Calculated properties

HSE06 on r2SCAN geometries gives an O atom (bonded to 2 Ga and 1 Zn at 1.86 to 1.96 Å) in low-density a-InGaZnO4 (ρ = 5.53 g/cm³) (pristine, quenched model 6) (remark: such values missed their lab check; a learned potential made the glass) a ¹⁷O C_Q of 6.37 MHz.